DFT results

crystal & space group & functional & mean interband ε″ (800–2500 nm) \\
\hline
PdPt$_{6}$W & P4/mmm & r2SCAN & 74 \\
Mg3IrAl3Si2 & P-62m & r2SCAN & 17 \\
As$_{3}$NiSr$_{2}$ & Fmmm & r2SCAN & 13 \\
BiPd$_{5}$Si & P4/mmm & r2SCAN & 44 \\